First-principles data

| compound | symmetry | case | theory | remark | electron effective mass m* [m0] |
|---|---|---|---|---|---|
| CdI2-type SiS2 | - | [0001]–[11-20] shear strain: +4.5% | vdW-DF2 | doubtful | 0.41 |
| orthorhombic La2YBiO4Te2 | Amm2, No. 38 | ε = -3% along [010], all other strain components zero | DFT (PBEsol) | - | 0.97 |
| trigonal CsCaSbCl6 | P312, No. 149 | - | DFT (PBEsol) | - | 1.21 |
| C2H6Hg | P21/c | - | SCAN+rVV10 | - | 0.85 |
| orthorhombic CCl2F2 | Fdd2, No. 43 | 2 GPa | HSE06+D3 | - | 2.29 |
| RbKNaAs | P63mc | - | DFT (r2SCAN) | - | 0.14 |
| Na2BaIrO4 | I-4m2 | - | DFT (r2SCAN) | doubtful | 3.71 |
| monoclinic ordered SnSe0.5Te0.5 | Cm, No. 8 | uniaxially strained by -1% along [100] | rev-vdW-DF2 | - | 0.17 |
| CH4N2O | P21212 | - | rVV10 | doubtful | 0.94 |
| orthorhombic Pb2Mg6Se4Te3S | Fmm2, No. 42 | -1% equibiaxial strain in (001) | PBEsol+D3(BJ) | - | 0.36 |
| monoclinic CaSnSb2O8 | C2/m, No. 12 | in the unit cell of SrSnSb2O8 | DFT (PBEsol) | - | 0.31 |
| tetragonal MgTl2CdF6 | P4/mmm, No. 123 | 3 GPa | DFT (PBEsol) | - | 0.45 |
| La2OSeF2 | R-3m | - | DFT (r2SCAN) | - | 1.43 |
| spinel Mg2GeO4 | - | 7.5 GPa | hybrid DFT (HSE06) | - | 0.36 |
| orthorhombic ordered Cd0.75Hg0.25S | Amm2, No. 38 | +0.75% equibiaxial strain in (010) | DFT (PBEsol) | - | 0.09 |
| monoclinic Sr2GeO2Te2 | C2/m, No. 12 | - | MGGAC | - | 1.32 |
| trigonal Sn4SiS4Se6 | P3m1, No. 156 | - | HSE06+D3 | - | 0.55 |
| cubic ordered Zr0.75Ti0.25O2 | P-43m, No. 215 | - | DFT (r2SCAN) | doubtful | 2.03 |
| MgLa2ZrO6 | R-3 | +0.5% biaxial strain in the (0001) plane | DFT (r2SCAN) | - | 2.09 |
| C4H7BrINTe2 | Cc | -1% uniaxial strain along [001] | DFT (r2SCAN) | doubtful | 2.55 |
| C5H4O3 | P21/c | at 6 GPa | HSE06+D3 | - | 2.10 |
| tetragonal LiInGeSe4 | I-4, No. 82 | - | DFT (PBEsol) | - | 0.16 |
| monoclinic Ca2SiO4 | P21/m, No. 11 | - | DFT (PBEsol) | - | 0.52 |
| orthorhombic Cd3Mg2S4Se | Imm2, No. 44 | - | DFT (r2SCAN) | - | 0.31 |